Computed values

PBEsol gives AsIn<sub>4</sub>N<sub>3</sub> (Pm-3m) (remark: doubtful: the cell and its end members may not have kept one structure) an enthalpy of mixing ΔH<sub>mix</sub> from the Fm-3m end members InN and InAs of 396.8 meV/atom.